DFT results

1. CuAg7 (Fm-3m): PBEsol volume per atom 16.0 Å³/atom
2. ZrGeSi2O8 (P3): PBEsol computed band gap 4.60 eV
3. AgH2OCl (Pmma): r²SCAN+D4 electron band mass 0.38 m_e
4. Zn2Pb2S3Te (Amm2): r²SCAN volume per atom 27.8 Å³/atom